Formula & Space group & Case & Functional & Result \\
\hline
tetragonal Ag2HgGeS4 & I-42m & point defect Ag_Hg, in the growth limit that most favours this defect & r2SCAN with HSE06 band edges & defect formation energy with E_F halfway between the VBM and CBM 0.23 eV \\
orthorhombic BaSi2 & Pnma & Si vacancy, site 4c at 0.41 0.25 0.59 & hybrid DFT (HSE06) & ε(2+/+) − E_v 0.29 eV; E_c − ε(2+/+) 0.99 eV; ε(+/0) − E_v 0.58 eV; E_c − ε(+/0) 0.70 eV \\
RbAg3S2 & C2/m & Cl on S's site, site 4i at 0.48 0 0.77 & DD-RSH-CAM & ε(+/0) − E_v 1.53 eV; E_c − ε(+/0) 0.02 eV \\
rhombohedral Ba2NF & R-3m & neutral point defect V_F, in the fluorine-rich limit & DFT (r2SCAN) & formation energy without structural relaxation 6.36 eV; change in net magnetic moment 1 μB \\